{"compound": "monoclinic YPO₄·2H₂O", "space_group": "C2/c", "method": "r²SCAN+rVV10", "mean on-site interatomic force constant (IFC) for Y [N/m]": 245, "mean on-site interatomic force constant (IFC) for H [N/m]": 247, "mean on-site interatomic force constant (IFC) for P [N/m]": 1032, "mean on-site interatomic force constant (IFC) for O [N/m]": 408}
{"compound": "orthorhombic La₃MnS₆", "space_group": "Cmc2₁", "method": "r²SCAN+rVV10", "mean on-site interatomic force constant (IFC) for La [N/m]": 115, "mean on-site interatomic force constant (IFC) for Mn [N/m]": 153, "mean on-site interatomic force constant (IFC) for S [N/m]": 88}
{"compound": "orthorhombic KAl(BH₄)₄", "space_group": "Fddd", "method": "r2SCAN meta-GGA", "mean on-site interatomic force constant (IFC) for K [N/m]": 22, "mean on-site interatomic force constant (IFC) for Al [N/m]": 234, "mean on-site interatomic force constant (IFC) for B [N/m]": 513, "mean on-site interatomic force constant (IFC) for H [N/m]": 146}
{"compound": "tetragonal HfSiS", "space_group": "P4/nmm", "method": "r2SCAN meta-GGA", "mean on-site interatomic force constant (IFC) for Hf [N/m]": 210, "mean on-site interatomic force constant (IFC) for Si [N/m]": 176, "mean on-site interatomic force constant (IFC) for S [N/m]": 157}
{"compound": "hexagonal neptunium tribromide", "space_group": "P6₃/m", "method": "r²SCAN+rVV10", "mean on-site interatomic force constant (IFC) for Np [N/m]": 104, "mean on-site interatomic force constant (IFC) for Br [N/m]": 68}
{"compound": "monoclinic SrRh₂(SeO₃)₄", "space_group": "P2/m", "method": "r2SCAN meta-GGA", "mean on-site interatomic force constant (IFC) for Sr [N/m]": 92, "mean on-site interatomic force constant (IFC) for Rh [N/m]": 495, "mean on-site interatomic force constant (IFC) for Se [N/m]": 505, "mean on-site interatomic force constant (IFC) for O [N/m]": 237}
{"compound": "orthorhombic hafnium pentatelluride", "space_group": "Cmcm", "method": "r²SCAN+rVV10", "mean on-site interatomic force constant (IFC) for Hf [N/m]": 175, "mean on-site interatomic force constant (IFC) for Te [N/m]": 91}
{"compound": "TlH2PO3", "space_group": "Pna21", "method": "r2SCAN meta-GGA", "mean on-site interatomic force constant (IFC) for Tl [N/m]": 39, "mean on-site interatomic force constant (IFC) for H [N/m]": 171, "mean on-site interatomic force constant (IFC) for P [N/m]": 962, "mean on-site interatomic force constant (IFC) for O [N/m]": 360}